Q: What does r2SCAN+rVV10 give for Ga2MgTe4 in No. 82?
A: The volume is 31.9 Å³ per atom.

Task: estimate the r2SCAN+U result for CrCaO3 in No. 62.
Answer: D_calc 4.44 g/cm3 and formation energy ΔEcp relative to the most competing phases 46 meV atom⁻¹

Q: What does r²SCAN give for SnAl4O7 in No. 31?
A: The volume is 13.5 Å³ per atom.

Q: What does the study of doping limits (r2SCAN+rVV10, against HSE06's band edges) give for SnZn2SiP4 in No. 82?
A: The CBM energy minus n-type Fermi-level pinning energy is 0.36 eV and the Fermi-level limit for hole doping, measured upward from the top of the valence band is 0.05 eV.

Q: What does r²SCAN give for the (111) facet of Ga4Ni4Ca3 in No. 217 (no spin)?
A: The γ_surf is 1.31 J/m^2.

Task: estimate the r²SCAN result for Y4Sb3Se in No. 65.
Answer: E_form -1.57 eV/atom

Task: estimate the r2SCAN+rVV10 result for the (010) facet of AlSiCN in No. 31.
Answer: γ_surf 2.56 J/m^2

Task: estimate the r²SCAN result for the (100) facet of ordered inverse spinel zinc orthostannate in No. 95.
Answer: γ_surf 1.18 J/m^2